{"compound": "BaCeN₂", "space_group": "P6₃/mmc", "method": "PBEsol, with HSE06's band energies", "percentage of n-type resistivity due to acoustic-phonon scattering, rounded to the nearest 5% [%]": 0.00, "electron momentum relaxation time [fs]": 29, "mobility of electrons along the most favourable axis, calculated with full matrix elements [cm² V⁻¹ s⁻¹]": 100, "magnitude of the Seebeck coefficient at an electron concentration of 10¹⁸ cm⁻³ in that model [uV/K]": 460, "electron density-of-states effective mass (HSE06) [m_0]": 1.18, "acoustic scattering fraction of the p-type resistivity ρac/ρ (nearest 5%) [%]": 0.00}
{"compound": "TbHI₂", "space_group": "R3m", "method": "PBEsol, with HSE06's band energies", "percentage of n-type resistivity due to acoustic-phonon scattering, rounded to the nearest 5% [%]": 20, "electron momentum relaxation time [fs]": 7, "mobility of electrons along the most favourable axis, calculated with full matrix elements [cm² V⁻¹ s⁻¹]": 26, "magnitude of the Seebeck coefficient at an electron concentration of 10¹⁸ cm⁻³ in that model [uV/K]": 610, "electron density-of-states effective mass (HSE06) [m_0]": 4.14, "ab-plane electron mobility μe for tetragonal, trigonal or hexagonal symmetry [cm² V⁻¹ s⁻¹]": 11}
{"compound": "LiSrP", "space_group": "P6₃/mmc", "method": "PBEsol, with HSE06's band energies", "percentage of n-type resistivity due to acoustic-phonon scattering, rounded to the nearest 5% [%]": 5, "electron momentum relaxation time [fs]": 13, "mobility of electrons along the most favourable axis, calculated with full matrix elements [cm² V⁻¹ s⁻¹]": 60, "magnitude of the Seebeck coefficient at an electron concentration of 10¹⁸ cm⁻³ in that model [uV/K]": 490, "electron density-of-states effective mass (HSE06) [m_0]": 1.33, "ab-plane electron mobility μe for tetragonal, trigonal or hexagonal symmetry [cm² V⁻¹ s⁻¹]": 60}
{"compound": "CaIn2P2", "space_group": "P63/mmc", "method": "PBEsol, with HSE06's band energies", "percentage of n-type resistivity due to acoustic-phonon scattering, rounded to the nearest 5% [%]": 5, "electron momentum relaxation time [fs]": 58, "mobility of electrons along the most favourable axis, calculated with full matrix elements [cm² V⁻¹ s⁻¹]": 400, "magnitude of the Seebeck coefficient at an electron concentration of 10¹⁸ cm⁻³ in that model [uV/K]": 370, "electron density-of-states effective mass (HSE06) [m_0]": 0.56, "acoustic scattering fraction of the p-type resistivity ρac/ρ (nearest 5%) [%]": 5}
{"compound": "CaAl₂P₂", "space_group": "P6₃/mmc", "method": "PBEsol, with HSE06's band energies", "percentage of n-type resistivity due to acoustic-phonon scattering, rounded to the nearest 5% [%]": 10, "electron momentum relaxation time [fs]": 31, "mobility of electrons along the most favourable axis, calculated with full matrix elements [cm² V⁻¹ s⁻¹]": 200, "magnitude of the Seebeck coefficient at an electron concentration of 10¹⁸ cm⁻³ in that model [uV/K]": 480, "electron density-of-states effective mass (HSE06) [m_0]": 1.42, "acoustic scattering fraction of the p-type resistivity ρac/ρ (nearest 5%) [%]": 5}
{"compound": "CuGa3P2Se2", "space_group": "P-4m2", "method": "PBEsol, with HSE06's band energies", "percentage of n-type resistivity due to acoustic-phonon scattering, rounded to the nearest 5% [%]": 5, "electron momentum relaxation time [fs]": 170, "mobility of electrons along the most favourable axis, calculated with full matrix elements [cm² V⁻¹ s⁻¹]": 1800, "magnitude of the Seebeck coefficient at an electron concentration of 10¹⁸ cm⁻³ in that model [uV/K]": 230, "electron density-of-states effective mass (HSE06) [m_0]": 0.16, "ab-plane electron mobility μe for tetragonal, trigonal or hexagonal symmetry [cm² V⁻¹ s⁻¹]": 1800}
{"compound": "BaAg₂O₂", "space_group": "I4₁/amd", "method": "PBEsol, with HSE06's band energies", "percentage of n-type resistivity due to acoustic-phonon scattering, rounded to the nearest 5% [%]": 0.00, "electron momentum relaxation time [fs]": 7, "mobility of electrons along the most favourable axis, calculated with full matrix elements [cm² V⁻¹ s⁻¹]": 27, "magnitude of the Seebeck coefficient at an electron concentration of 10¹⁸ cm⁻³ in that model [uV/K]": 500, "electron density-of-states effective mass (HSE06) [m_0]": 1.31, "acoustic scattering fraction of the p-type resistivity ρac/ρ (nearest 5%) [%]": 5}
{"compound": "ordered AgIn₀.₅Ga₀.₅O₂", "space_group": "P3̄m1", "system": "carriers: electrons", "method": "PBEsol, with HSE06's band energies", "percentage of n-type resistivity due to acoustic-phonon scattering, rounded to the nearest 5% [%]": 5, "electron density-of-states effective mass (HSE06) [m_0]": 0.34}
{"compound": "WSe2", "space_group": "R3m", "method": "PBEsol, with HSE06's band energies", "percentage of n-type resistivity due to acoustic-phonon scattering, rounded to the nearest 5% [%]": 45, "electron momentum relaxation time [fs]": 320, "mobility of electrons along the most favourable axis, calculated with full matrix elements [cm² V⁻¹ s⁻¹]": 1600, "magnitude of the Seebeck coefficient at an electron concentration of 10¹⁸ cm⁻³ in that model [uV/K]": 420, "electron density-of-states effective mass (HSE06) [m_0]": 0.89, "acoustic scattering fraction of the p-type resistivity ρac/ρ (nearest 5%) [%]": 60}
{"compound": "BaZnO₂", "space_group": "P3₁21", "method": "PBEsol, with HSE06's band energies", "percentage of n-type resistivity due to acoustic-phonon scattering, rounded to the nearest 5% [%]": 5, "electron momentum relaxation time [fs]": 15, "mobility of electrons along the most favourable axis, calculated with full matrix elements [cm² V⁻¹ s⁻¹]": 72, "magnitude of the Seebeck coefficient at an electron concentration of 10¹⁸ cm⁻³ in that model [uV/K]": 330, "electron density-of-states effective mass (HSE06) [m_0]": 0.39, "acoustic scattering fraction of the p-type resistivity ρac/ρ (nearest 5%) [%]": 5}
{"compound": "Ag₂BeSnS₄", "space_group": "I4̄2m", "method": "PBEsol, with HSE06's band energies", "percentage of n-type resistivity due to acoustic-phonon scattering, rounded to the nearest 5% [%]": 0.00, "electron momentum relaxation time [fs]": 61, "mobility of electrons along the most favourable axis, calculated with full matrix elements [cm² V⁻¹ s⁻¹]": 460, "magnitude of the Seebeck coefficient at an electron concentration of 10¹⁸ cm⁻³ in that model [uV/K]": 280, "electron density-of-states effective mass (HSE06) [m_0]": 0.24, "ab-plane electron mobility μe for tetragonal, trigonal or hexagonal symmetry [cm² V⁻¹ s⁻¹]": 460}
{"compound": "ScAlCO", "space_group": "P6₃mc", "method": "PBEsol, with HSE06's band energies", "percentage of n-type resistivity due to acoustic-phonon scattering, rounded to the nearest 5% [%]": 10, "electron momentum relaxation time [fs]": 34, "mobility of electrons along the most favourable axis, calculated with full matrix elements [cm² V⁻¹ s⁻¹]": 130, "magnitude of the Seebeck coefficient at an electron concentration of 10¹⁸ cm⁻³ in that model [uV/K]": 510, "electron density-of-states effective mass (HSE06) [m_0]": 1.84, "ab-plane electron mobility μe for tetragonal, trigonal or hexagonal symmetry [cm² V⁻¹ s⁻¹]": 130}
{"compound": "LiPN2", "space_group": "I-42d", "method": "PBEsol, with HSE06's band energies", "percentage of n-type resistivity due to acoustic-phonon scattering, rounded to the nearest 5% [%]": 20, "electron momentum relaxation time [fs]": 76, "mobility of electrons along the most favourable axis, calculated with full matrix elements [cm² V⁻¹ s⁻¹]": 320, "magnitude of the Seebeck coefficient at an electron concentration of 10¹⁸ cm⁻³ in that model [uV/K]": 340, "electron density-of-states effective mass (HSE06) [m_0]": 0.44, "ab-plane electron mobility μe for tetragonal, trigonal or hexagonal symmetry [cm² V⁻¹ s⁻¹]": 300}
{"compound": "ordered BeSiAs₀.₅P₁.₅", "space_group": "C2", "method": "PBEsol, with HSE06's band energies", "percentage of n-type resistivity due to acoustic-phonon scattering, rounded to the nearest 5% [%]": 25, "electron momentum relaxation time [fs]": 180, "mobility of electrons along the most favourable axis, calculated with full matrix elements [cm² V⁻¹ s⁻¹]": 1200, "magnitude of the Seebeck coefficient at an electron concentration of 10¹⁸ cm⁻³ in that model [uV/K]": 320, "electron density-of-states effective mass (HSE06) [m_0]": 0.38, "weighted electron mobility μ(m*_DOS/me)^(3/2) [cm² V⁻¹ s⁻¹]": 200}